Q: What does r2SCAN give for niobium manganese boride (NbMn$_{2}$B$_{4}$) (space group Immm)?
A: The ΔE$_{f}$ is -0.6 eV/atom.

In experiments on CeMg (β, Pm-3m), the formation enthalpy is -16 kJ/mol, or -0.0829 eV/atom.
Q: What does r2SCAN give for CeMg intermetallic (space group P4/mmm)?
A: The ΔE$_{f}$ is 0.0 eV/atom.

Task: estimate the r2SCAN result for Y$_{3}$Ag$_{8}$ intermetallic (space group C2/m).
Answer: ΔE$_{f}$ -0.2 eV/atom

Task: estimate the r2SCAN result for BaBiO3 (space group R-3).
Answer: ΔE$_{f}$ -1.9 eV/atom

Task: estimate the r2SCAN result for Ca2MgZn5 (space group Cmcm).
Answer: ΔE$_{f}$ -0.2 eV/atom

Q: What does r2SCAN give for Ca$_{4}$Ir$_{2}$Zn$_{3}$ intermetallic (space group C2/m)?
A: The ΔE$_{f}$ is -0.4 eV/atom.

Q: What does r²SCAN+rVV10 give for HgAs2 (space group I4122)?
A: The ΔE$_{f}$ is 0.0 eV/atom.

Task: estimate the r²SCAN+rVV10 result for BiAlSe2 (space group C2/c).
Answer: ΔE$_{f}$ -0.7 eV/atom

Task: estimate the r²SCAN+rVV10 result for RbK3Na2As2 (space group P3m1).
Answer: ΔE$_{f}$ -0.5 eV/atom

Task: estimate the r²SCAN+rVV10 result for CH$_{4}$FMgNa$_{3}$O$_{7}$P$_{2}$ (space group P2$_{1}$/m).
Answer: ΔE$_{f}$ -2.0 eV/atom

Task: estimate the r²SCAN+rVV10 result for Na3Sr3AlAs4 (space group P63mc).
Answer: ΔE$_{f}$ -1.0 eV/atom

Q: What does r2SCAN give for yttrium copper selenide (YCuSe$_{2}$) (space group Pnma)?
A: The ΔE$_{f}$ is -1.4 eV/atom.

Q: What does r2SCAN give for TlGd2Cu3S5 (space group Cmcm)?
A: The ΔE$_{f}$ is -1.3 eV/atom.

Task: estimate the r2SCAN result for RbAc(HF$_{2}$)$_{2}$F$_{2}$ (space group C2/c).
Answer: ΔE$_{f}$ -3.1 eV/atom

Q: What does r2SCAN give for Mn2CoNi2PtAl2 (space group P-4m2)?
A: The ΔE$_{f}$ is -0.6 eV/atom.

Q: What does r²SCAN+rVV10 give for AgSn$_{2}$TeSe$_{3}$ (space group R$\bar{3}$m)?
A: The ΔE$_{f}$ is -0.3 eV/atom.

Q: What does r2SCAN give for K$_{2}$PdS$_{8}$O$_{26}$ (space group P$\bar{1}$)?
A: The ΔE$_{f}$ is -1.3 eV/atom.

Task: estimate the r²SCAN+U result for BaCrAsO6 (space group P312).
Answer: ΔE$_{f}$ -2.1 eV/atom

Q: What does r2SCAN give for Ca$_{2}$La$_{2}$Rh intermetallic (space group P4/mmm)?
A: The ΔE$_{f}$ is -0.3 eV/atom.

Task: estimate the r2SCAN result for La7Rh17P12 (space group C2/m).
Answer: ΔE$_{f}$ -1.2 eV/atom

Task: estimate the r²SCAN+U+rVV10 result for MgMn5Br12 (space group C2/m).
Answer: ΔE$_{f}$ -1.3 eV/atom

Task: estimate the r2SCAN result for ScCoNi$_{2}$Ga$_{4}$ intermetallic (space group R$\bar{3}$m).
Answer: ΔE$_{f}$ -0.4 eV/atom

Task: estimate the r2SCAN result for GdTbCu2O4 (space group P-3m1).
Answer: ΔE$_{f}$ -2.5 eV/atom

Task: estimate the r²SCAN+rVV10 result for CuInGa4Te8 (space group P-42m).
Answer: ΔE$_{f}$ -0.4 eV/atom